Computed values

O loss from adsorbed O3 to give O2* and O* on Ru(0001) after preadsorption of 1.3 C5H5 per nm², supercell area of 1.59 nm² by rev-vdW-DF2 (remark: this method missed its lab check on clean surfaces' barriers; an adsorbed state may be short-lived; it may split as it lands; no saddle, as the path falls straight to the products; a reactant or product has no intact minimum; further bonds break past the saddle) -> E_max(proposed path) − E(separately adsorbed products) 3.19 eV